Simulation summary

Q: What does r²SCAN+U ΔSCF, scaled to measurement give for GdGeBO5 (space group #14)?
A: The predicted lowest Ce³⁺ 4f → 5d excitation energy is 3.69 eV.

Task: estimate the r²SCAN+rVV10 result for Rb5Gd2Sc3O10 (space group Cmcm).
Answer: formation energy -2.96 eV atom⁻¹

Q: What does hybrid DFT (HSE06) give for MgZnS2 (space group #156)?
A: The mean atomic volume is 19.5 Å³ per atom.

Q: What does DFT (r2SCAN) give for Sc35Al12N25 (space group #12)?
A: The density is 3.74 g/cm^3, the E_compound − E_competing phases is 46 meV atom⁻¹, the cohesive energy is 5.85 eV atom⁻¹ and the electronic DOS g(E_F) is 0.26 per eV per atom.

Task: estimate the DFT (r2SCAN) result for Pd2AsP2Se (space group #18).
Answer: B_0 99 GPa

Q: What does G0W0 from r²SCAN give for lithium tungstate (Li2WO4) (space group #148)?
A: The theoretical minimum direct gap minus fundamental gap from G0W0, excluding exciton binding is 0.00 eV.

Task: estimate the r²SCAN+U+rVV10 result for Co8CrTi4Si16O51 (space group P1).
Answer: mean atomic volume 14.2 Å³ per atom

Q: What does r²SCAN+U give for Cu3Ta4O12 (space group #12)?
A: The density is 6.67 g/cm^3 and the E_compound − E_competing phases is 92 meV atom⁻¹.

Q: What does DFT (r2SCAN) give for the (4 1 1) surface plane of Sr2MgGeO5 (space group #46) (remark: may be polar)?
A: The surface energy γ is 1.16 J/m2.

Task: estimate the DFT (r2SCAN) result for the (0 0 1) surface plane of Na3Ti3Mo4Si4N16 (space group #6).
Answer: surface energy γ 0.07 J/m2

Task: estimate the DFT (r2SCAN) result for Cu as a dilute alloying solute in Hf2Rh5Ga (space group #55).
Answer: ΔH_sol(Cu) -0.28 eV, heat of solution of copper at its solubility limit -0.27 eV, ΔV_rel(Cu) -1.3 Å^3 and solution enthalpy difference (at saturation minus from the element) 0.01 eV

Q: What does DFT (r2SCAN) give for sodalite-type LaB3C3?
A: The formation energy is -0.13 eV atom⁻¹.

Task: estimate the DFT (r2SCAN) result for the (3 1 0) surface plane of LaPa3N4 (space group #65).
Answer: surface energy γ 1.60 J/m2

Q: What does DFT (r2SCAN) give for the (2 2 -1) surface plane of ScTi5N4 (space group #2)?
A: The surface energy γ is 1.71 J/m2.

Task: estimate the r²SCAN+rVV10 result for CoGeSe (space group #14).
Answer: theoretical lowest direct bandgap 0.70 eV

Task: estimate the DFT (r2SCAN) result for MgAlF5 (space group C2/c).
Answer: shear elastic modulus 51 GPa and elastic modulus (E) 120 GPa

Q: What does DFT (r2SCAN) give for NiAu7In (space group #149)?
A: The mean atomic volume is 17.1 Å³ per atom.

Q: What does DFT-PBEsol give for Dy5Si3O12N (space group #176)?
A: The density is 7.11 g/cm^3 and the E_compound − E_competing phases is 77 meV atom⁻¹.

Task: estimate the DFT (r2SCAN) result for the (1 0 -1) surface plane of Li11InMo6O24 (space group #1).
Answer: surface energy γ 0.38 J/m2

Task: estimate the DFT (r2SCAN) result for Sc4Fe3Co5 (space group #187).
Answer: formation energy -0.25 eV atom⁻¹

Task: estimate the hybrid DFT (HSE06) result for Be13C5N2 (space group Pnnm).
Answer: theoretical band gap 2.18 eV

Q: What does r²SCAN+rVV10 give for LaC9 (space group #189)?
A: The B_0 is 142 GPa.

Q: What does r²SCAN+U give for Ba4Ni4SiO3(PO4)(P2O7)3 (space group #1)?
A: The shear elastic modulus is 35 GPa and the elastic modulus (E) is 87 GPa.

Q: What does DFT (r2SCAN) give for alpha-Ta3Ge?
A: The shear elastic modulus is 78 GPa and the elastic modulus (E) is 208 GPa.

Q: What does r²SCAN+rVV10 give for Tl2CuVSe4 (space group #13)?
A: The E_compound − E_competing phases is 9 meV atom⁻¹.

Task: estimate the PBE0 result for AlIrTa2O8 (space group #35).
Answer: total magnetic moment per atom 0.00 μB/atom

Task: estimate the DFT (r2SCAN) result for CsUO3 (space group #221).
Answer: shear elastic modulus 77 GPa and elastic modulus (E) 195 GPa

Q: What does DFT (r2SCAN) give for the (104) surface of Ta3NbRe4 (space group I4/mmm)?
A: The workfunction is 4.10 eV.

Task: estimate the DFT (r2SCAN) result for TiTaNbMo2Tc2 (space group R3m).
Answer: mean atomic volume 15.9 Å³ per atom

Q: What does DFT (r2SCAN) give for Hf14Ti4Os15Au5 (space group #12) (no spin)?
A: The mean atomic volume is 16.9 Å³ per atom.

Q: What does r²SCAN+rVV10 give for B3 beryllium telluride?
A: The formation energy is -0.46 eV atom⁻¹.

Q: What does HSE06+D3 give for ZnAlSbTe (space group #160)?
A: The formation energy is -0.34 eV atom⁻¹.